Simulation summary

With PBE+D3(BJ), we obtain for S5SeSn3 in P3m1, no. 156 (+3% uniaxial strain along [0001]) a hole eff. mass (directional harmonic avg.) of 0.514 mₑ, an energy relative to the unstrained structure of 1.247 meV per atom and a uniaxial stress (tension positive) of 0.727 GPa.
Calculations on ordered Mg0.2Zn0.8O in P3m1, no. 156 with GGA-PBEsol yield a hole eff. mass (directional harmonic avg.) of 0.655 mₑ.
With r²SCAN, we obtain for Hf2O6Sn in P-3m1, no. 164 a hole eff. mass (directional harmonic avg.) of 0.965 mₑ.
With GLLB-SC, we obtain for N8Si3Zr3 in R-3m, no. 166 a hole eff. mass (directional harmonic avg.) of 0.725 mₑ.
Calculations on brannerite-type CdV2O6 in C2/m (+3% biaxial strain in the (010) plane, other dimensions held) with revPBE yield a hole eff. mass (directional harmonic avg.) of 1.353 mₑ.
Calculations on C5GeSi6 in P31m, no. 157 (-3% uniaxial strain along [11-20]) with LAK yield a hole eff. mass (directional harmonic avg.) of 0.529 mₑ.
With GGA-PBEsol, we obtain for CdHgMgSe3 in P3m1, no. 156 (remark: doubtful: the gap is so narrow that the bands may be inverted) a hole eff. mass (directional harmonic avg.) of 0.079 mₑ.
Calculations on LaO3Y in P3m1, no. 156 with DFT-LDA (remark: doubtful) yield a hole eff. mass (directional harmonic avg.) of 1.057 mₑ.